DFT results

r2SCAN+rVV10 gives a C atom (in a molecule with no bond to the surface; bonded to 2 H and 2 C; C-C 1.52 Å) of intact adsorbed butanal on low-cristobalite SiO2 (101) facet terminated by single silanols at 4.9/nm² (coverage 0.61 × 10¹⁴ cm⁻²) (remark: at best metastable, as a reacted form is lower) a bond length C-H of 1.09 Å and a height above the adsorbate-free surface's top heavy atom of 1.5 Å. r2SCAN+rVV10 predicts that a C atom (bonded to 3 H and S) of intact adsorbed MeSO3H on OH-terminated amorphous Al2O3 (7.2 OH nm⁻²) (coverage 0.90 × 10¹⁴ cm⁻²) (remark: one small patch, and a learned potential made the glass; the surface is metastable, as it has a lower form; at best metastable, as a reacted form is lower) has a bond length C-H of 1.09 Å, a bond length C-S of 1.75 Å and a height above the adsorbate-free surface's top heavy atom of 1.9 Å.